First-principles data

With r2SCAN+DMFT at 600 K with no U on the anions and a fixed double counting, we obtain for cubic Fe₃Sb (Pm3̄n) (double counting: fixed, bands: r2scan, kelvin: 600, wavelength: 5000) a DMFT-calculated reflectivity R at λ = 5000 nm of 83 %, a DMFT absorption coefficient at 5000 nm of 27.0 per μm, a solar-weighted absorptance of a smooth, flat surface from dynamical mean-field theory of 43 % and a light transmittance τv (metal film, thickness 10 nm, DMFT) of 29 %.